Computed values

Calculations on chalcopyrite CuBSe$_{2}$ with r²SCAN yield a lattice parameter a of 5.291 Å and a c of 9.666 Å.
With r²SCAN, we obtain for Re replacing Si (Re$_{\mathrm{Si}}$) in Ni$_{2}$SiO$_{4}$ (No. 227) (on 1 of 8 sublattice sites) (remark: doubtful) a lattice parameter a of 8.092 Å and a ΔV$_{atom}$/V$_{atom}$ of 1.889 %.
With r²SCAN, we obtain for P replacing Se (P$_{\mathrm{Se}}$) (site 1 of 8) in a sheet of HfTa$_{2}$TiSe$_{8}$ (on 1 of 32 sublattice sites) a lattice parameter a of 3.596 Å, a cell length b of 12.47 Å, a thickness between the outermost atoms of 3.567 Å, a mean distance between the dopant and its 3 nearest neighbours of 2.439 Å and a relative change in area per atom of 0.494 %.
Calculations on Nb$_{5}$W$_{2}$Mo$_{5}$ (No. 12) with r²SCAN yield a lattice parameter a of 9.639 Å, a cell length b of 4.534 Å and a c of 9.642 Å.
Calculations on Ir replacing Co (Ir$_{\mathrm{Co}}$) (site 1 of 3) in Co$_{6}$Pd (No. 166) (x_Ir = 4.17%) with GGA-PBEsol yield a lattice parameter a of 2.528 Å, a c of 42.90 Å, a mean distance between the dopant and its 12 nearest neighbours of 2.520 Å and a ΔV$_{atom}$/V$_{atom}$ of 1.416 %.
Calculations on ScSbSe$_{2}$Te (No. 1) with r²SCAN+D3(BJ) yield a lattice parameter a of 3.967 Å, a cell length b of 7.185 Å and a c of 10.15 Å.
With r²SCAN, we obtain for La$_{3}$NPBi (No. 11) a lattice parameter a of 9.104 Å, a cell length b of 4.379 Å and a c of 9.714 Å.
Calculations on Sr2Ir3AgSn4 (P-4m2) with r²SCAN yield a lattice parameter a of 4.598 Å and a c of 10.86 Å.
With r²SCAN, we obtain for Sb replacing Si (Sb$_{\mathrm{Si}}$) in ordered FeGe$_{0.5}$Si$_{0.5}$ (No. 123) (on 1 of 8 sublattice sites) a lattice parameter a of 2.821 Å, a c of 5.666 Å, a mean distance between the dopant and its 8 nearest neighbours of 2.485 Å and a ΔV$_{atom}$/V$_{atom}$ of 3.432 %.
With r²SCAN, we obtain for MgV$_{2}$O$_{4}$ (No. 141) (remark: not the ground state) a lattice parameter a of 5.932 Å and a c of 8.394 Å.
With r²SCAN, we obtain for LaIrRhAs2 (Cmme) a lattice parameter a of 6.164 Å, a cell length b of 6.171 Å and a c of 9.855 Å.
With r²SCAN, we obtain for Zn replacing Ga (Zn$_{\mathrm{Ga}}$) (next to 1 Ga, 1 S and 2 Te) in a sheet of ordered GaTe$_{0.5}$S$_{0.5}$ (on 1 of 16 sublattice sites) a lattice parameter a of 3.887 Å, a cell length b of 6.655 Å, a thickness between the outermost atoms of 5.220 Å, a mean distance between the dopant and its 4 nearest neighbours of 2.504 Å and a relative change in area per atom of 0.939 %.
Calculations on Cd replacing Fe (Cd$_{\mathrm{Fe}}$) in Bi$_{2}$FeAlO$_{6}$ (No. 148) (on 1 of 4 sublattice sites) with r²SCAN (remark: not the ground state) yield a lattice parameter a of 5.566 Å, a c of 13.12 Å, a mean distance between the dopant and its 6 nearest neighbours of 2.252 Å and a ΔV$_{atom}$/V$_{atom}$ of 1.051 %.
Calculations on La$_{10}$Ge$_{3}$As$_{3}$ (No. 189) with r²SCAN yield a lattice parameter a of 9.090 Å and a c of 6.640 Å.
Calculations on Pd replacing Ru (Pd$_{\mathrm{Ru}}$) in Ru$_{2}$B$_{3}$ (No. 194) (x_Pd = 3.57%) with r²SCAN yield a lattice parameter a of 2.916 Å, a c of 12.75 Å, a mean distance between the dopant and its 7 nearest neighbours of 2.233 Å and a ΔV$_{atom}$/V$_{atom}$ of 0.389 %.
With r²SCAN, we obtain for Ge replacing Sb (Ge$_{\mathrm{Sb}}$) (4-fold site) in Ca$_{2}$IrNi$_{4}$Sb$_{3}$ (No. 21) (on 1 of 9 sublattice sites) a lattice parameter a of 5.914 Å, a cell length b of 5.927 Å, a c of 10.38 Å, a mean distance between the dopant and its 4 nearest neighbours of 2.397 Å and a ΔV$_{atom}$/V$_{atom}$ of -1.198 %.